Crystal & Symmetry & System & Method & Remark & α at 589 nm with spin–orbit interaction [per μm] \\
\hline
tetragonal Sr3YSbTe3 & P4/mmm, No. 123 & gap: HSE06, wavelength: 589, thickness: 500 & r2SCAN with spin-orbit coupling, by independent particles and with the shift to HSE06's gap & rough & 8.93 \\
orthorhombic Sr4SnTe5 & Imm2, No. 44 & gap: HSE06, wavelength: 589, thickness: 500 & r2SCAN with spin-orbit coupling, by independent particles and with the shift to HSE06's gap & rough & 13.78 \\